{"formula": "hexagonal W₂Co₃P", "sg": "P6₃/mmc, No. 194", "xc": "r2SCAN meta-GGA", "magnetic moment per atom [μB/atom]": 0.00}
{"formula": "trigonal Zr₂N", "sg": "P3̄m1, No. 164", "xc": "r2SCAN meta-GGA", "worst-axis resistivity scaling figure of merit ρ0 × λ [×10⁻¹⁶ Ω m²]": 16.6, "transport spin polarisation [%]": -2}
{"formula": "monoclinic Y₂CrTcSi₂C", "sg": "Cm, No. 8", "xc": "r2SCAN meta-GGA", "N_4d(EF) of Y in states/(eV·Y atom)": 0.52, "N_3d(EF) of Cr in states/(eV·Cr atom)": 0.95, "N_4d(EF) of Tc in states/(eV·Tc atom)": 0.96, "N_3p(EF) of Si in states/(eV·Si atom)": 0.13, "N_2p(EF) of C in states/(eV·C atom)": 0.11}
{"formula": "layered double perovskite La₂CuSnO₆", "xc": "r2SCAN meta-GGA", "bandgap pressure coefficient αP [meV/GPa]": -9.8, "theoretical V(dE_g/dV) [eV]": 1.45, "theoretical direct-gap volume deformation potential aV [eV]": 1.35, "logarithmic derivative of the magnetic moment with respect to volume": 0.36, "incompressibility K [GPa]": 147}
{"formula": "Y2Ir2In", "sg": "C2/c", "xc": "r2SCAN meta-GGA", "volume per atom [A^3/atom]": 21.7}
{"formula": "tetragonal Y₄RuZn₃", "sg": "P4/mmm, No. 123", "xc": "r2SCAN meta-GGA", "volume per atom [A^3/atom]": 21.9}
{"formula": "orthorhombic SrNiGa₃", "sg": "Cmcm, No. 63", "xc": "r2SCAN meta-GGA", "ΔEf [eV per atom]": -0.47}
{"formula": "orthorhombic CsLuBeSe₃", "sg": "Cmcm, No. 63", "xc": "HSE06 hybrid DFT", "theoretical minimum vertical gap between the valence and conduction bands [eV]": 3.04, "theoretical Eg (with SOC) [eV]": 2.88}